1. free-standing wurtzite (P6_3mc) AlN(0001) slab with 4 cation layers, 2 by 2 cell, the positive face taking up 3 F⁻ and the negative face the same number of H⁺ for every 33 Å²: r²SCAN+rVV10 (remark: not checked against measurements) surface stress component parallel to the 6.20 Å lattice vector (positive = tensile) 1.73 N/m, diagonal component of the surface stress tensor perpendicular to the 6.20 Å lattice vector (tension taken as positive) 0.00 N/m, shear surface stress along the 6.20 Å cell edge (absolute value) 0.00 N/m